DFT results

Formula, Case, Theory, Remark, Result
clean GaAs(110), "N atom (in C2H6N; bonded to 2 C, and to Ga of the surface) of the adsorbed product of the step Hf(NMe2)4 → Hf(NMe2)3* + NMe2*, adsorption density 0.74 nm⁻²", r2SCAN ΔSCF on r2SCAN+rVV10 geometries, not checked against measurements; the product may have lower forms, "N 1s BE shift from N attached to 2 C and one Hf in TDMAHf vapor -0.79 eV; nitrogen 1s chemical shift (initial-state part, relative to nitrogen bonded to 2 C and Hf in TDMAH vapour) 0.82 eV; final-state relaxation part of the N 1s chemical shift relative to N bonded to 2 C and one Hf in an isolated Hf(NMe2)4 molecule -1.61 eV"
gaseous HfCl3(O2CH)⁺, "doublet, cation of: trichloro(formato)hafnium", ωB97X-D3(BJ), -, maximum Cl-Hf-O angle 134 °; O–Hf–O angle 62 °
β-Si₃N₄(0001) surface with 6.0 NH₂/nm² and 6.0 NH/nm², "reaction N-H* + SiMe3Cl → N-SiMe2Cl* + CH4 (first ligand exchange), 1.50 nm² supercell", rev-vdW-DF2//r2SCAN+rVV10, r2SCAN+rVV10 missed its lab check on barriers; a higher saddle may lie on the way, activation barrier from the adsorbed state 2.23 eV; transition state energy with respect to the isolated reactants 1.83 eV; barrier for the back reaction of the adsorbed products 2.97 eV; effective energy barrier including the desorption step (largest climb from any state to any later state) 2.23 eV
the gas-phase dissociation GaMe(OH2) → GaMe + H2O, -, ωB97M-V//ωB97X-D3(BJ), not checked against measurements, D_0 0.20 eV
decomposition of adsorbed SiF₄ to adsorbed SiF₃ and adsorbed F on the silicon-terminated (10-11) face of hexagonal MoSi₂, -, harmonic transition-state theory on rev-vdW-DF2, this method missed its lab check on barriers, log10 k_fwd (s⁻¹) at 200 °C 1.9; log10 k_fwd (s⁻¹) at 300 °C 3.6; log10 k_fwd (s⁻¹) at 400 °C 4.8; log10 of the reverse reaction rate per site in s⁻¹ at unit coverages and 300 °C 1.6; log10 of the fraction of gas-phase collisions with the surface that lead to reaction at 300 °C -9.6
gaseous GeH⁻, "triplet, anion of: germylidyne radical", r2SCAN-D4//ωB97X-D3(BJ), "the singlet is spin-contaminated, so the true gap is probably about twice this", singlet–triplet electronic energy gap (ES − ET) 0.20 eV
Mn + Xe system (two neutral atoms in free space), "lowest-energy electronic solution found, vs. two non-interacting atoms", scalar-relativistic MP2, not checked against measurements, interaction energy ΔE_int at 1.6 Å 16.41 eV; interaction energy ΔE_int at 1.8 Å 8.511 eV; interaction energy ΔE_int at 2 Å 4.891 eV; interaction energy ΔE_int at 2.2 Å 2.845 eV; interaction energy ΔE_int at 2.4 Å 1.694 eV; interaction energy ΔE_int at 2.6 Å 1.031 eV
"F2 adsorbed on bare Si0.5Ge0.5(100), with buckled dimers (p(2×2))", "coverage 0.82 per nm², reacted: split into 2 × F (on Si), 1 F-F bond opened", r2SCAN+rVV10, this method missed its lab check; one random arrangement of the alloy, reactive adsorption energy relative to the gas-phase molecule (negative = exothermic) -9.25 eV